compound & symmetry & case & method & result \\
\hline
double perovskite NbScSr$_{2}$O$_{6}$ & P2$_{1}$/c & conduction electrons & r2SCAN + spin-orbit coupling & thermoelectric power (TEP) at 900 K with doping of 1e+18 per cubic centimetre -776 uV/K; thermoelectric power (TEP) at 900 K with doping of 1e+19 per cubic centimetre -577 uV/K; thermoelectric power (TEP) at 900 K with doping of 1e+20 per cubic centimetre -380 uV/K; thermoelectric power (TEP) at 900 K with doping of 1e+21 per cubic centimetre -188 uV/K \\
orthorhombic ErSCl & Pmmn & - & r2SCAN+rVV10 & vibrational free energy F$_{vib}$ at T = 50 K 32 meV per atom; vibrational free energy F$_{vib}$ at T = 100 K 27 meV per atom; vibrational free energy F$_{vib}$ at T = 200 K 7 meV per atom; vibrational free energy F$_{vib}$ at T = 298 K -23 meV per atom; vibrational free energy F$_{vib}$ at T = 600 K -160 meV per atom; vibrational free energy F$_{vib}$ at T = 1000 K -400 meV per atom \\